- Al4BaMg8 (space group I4/mmm, no. 139), interstitial fluorine: r2SCAN meta-GGA interstitial fluorine binding energy 4.97 eV, ΔV on adding one F atom 0.5 Å^3, difference in total cell magnetic moment (with minus without one interstitial F atom) 0.00 Bohr magnetons
- B3Hf2 (space group Cmcm, no. 63), interstitial fluorine: DFT-LDA interstitial fluorine binding energy 2.38 eV, ΔV on adding one F atom 9.6 Å^3, difference in total cell magnetic moment (with minus without one interstitial F atom) 0.00 Bohr magnetons
- Ca2Ga3 (space group Fdd2, no. 43), interstitial fluorine: BEEF-vdW interstitial fluorine binding energy 4.30 eV, ΔV on adding one F atom 13.8 Å^3, difference in total cell magnetic moment (with minus without one interstitial F atom) 0.00 Bohr magnetons
- CGaMo2 MAX phase, interstitial fluorine: r2SCAN meta-GGA interstitial fluorine binding energy 1.64 eV, ΔV on adding one F atom 8.8 Å^3, difference in total cell magnetic moment (with minus without one interstitial F atom) 0.00 Bohr magnetons
- MoRu7 (space group P-6m2), interstitial F: r2SCAN meta-GGA interstitial fluorine binding energy -2.08 eV, ΔV on adding one F atom 13.1 Å^3, difference in total cell magnetic moment (with minus without one interstitial F atom) 0.00 Bohr magnetons
- CHfNb (space group Pmn2_1, no. 31), interstitial fluorine: r2SCAN meta-GGA interstitial fluorine binding energy 2.82 eV, ΔV on adding one F atom 2.4 Å^3, difference in total cell magnetic moment (with minus without one interstitial F atom) 0.00 Bohr magnetons
- S3Sc4Si (space group I4/mmm, no. 139), interstitial fluorine: r2SCAN meta-GGA interstitial fluorine binding energy 2.48 eV, ΔV on adding one F atom 13.6 Å^3, difference in total cell magnetic moment (with minus without one interstitial F atom) 0.00 Bohr magnetons
- Ca2Hf7O16 (space group R-3, no. 148), interstitial fluorine: r2SCAN meta-GGA (remark: with the framework broken) interstitial fluorine binding energy 0.95 eV
- PtSiTi (space group Pnma, no. 62), interstitial fluorine: r2SCAN meta-GGA interstitial fluorine binding energy 1.04 eV, ΔV on adding one F atom 9.0 Å^3, difference in total cell magnetic moment (with minus without one interstitial F atom) 0.00 Bohr magnetons
- C2Hf2Nb (space group C2/c, no. 15), interstitial fluorine: r2SCAN meta-GGA interstitial fluorine binding energy 3.81 eV, ΔV on adding one F atom 3.1 Å^3, difference in total cell magnetic moment (with minus without one interstitial F atom) 0.00 Bohr magnetons
- ordered In0.5Ga0.5O (space group R-3m, no. 166), interstitial fluorine: r2SCAN meta-GGA (remark: with one O atom pushed out of its site, may include the filling of a band, with the framework broken) interstitial fluorine binding energy 2.15 eV
- Ba4Ta2O9 (space group P63/m), interstitial F: r2SCAN meta-GGA (remark: with the framework broken) interstitial fluorine binding energy 1.89 eV
- ordered CdTe0.25Se0.75 (space group P-43m, no. 215), interstitial fluorine: r²SCAN+rVV10 (remark: may include the filling of a band) interstitial fluorine binding energy 2.41 eV
- D03-ordered CoFe3, interstitial fluorine: r2SCAN meta-GGA (remark: with a doubt in its output) interstitial fluorine binding energy -0.78 eV
- Fe4MnSi3 (space group Amm2, no. 38), interstitial fluorine: r2SCAN meta-GGA interstitial fluorine binding energy 0.79 eV, ΔV on adding one F atom 6.2 Å^3, difference in total cell magnetic moment (with minus without one interstitial F atom) -2.15 Bohr magnetons
- Hf2Te3 (space group R-3, no. 148), interstitial fluorine: r2SCAN meta-GGA interstitial fluorine binding energy 2.97 eV, ΔV on adding one F atom 18.5 Å^3, difference in total cell magnetic moment (with minus without one interstitial F atom) 0.00 Bohr magnetons
- HfN4Ti4 (space group I4/m, no. 87), interstitial fluorine: r2SCAN meta-GGA interstitial fluorine binding energy 3.27 eV, ΔV on adding one F atom 3.8 Å^3, difference in total cell magnetic moment (with minus without one interstitial F atom) 0.00 Bohr magnetons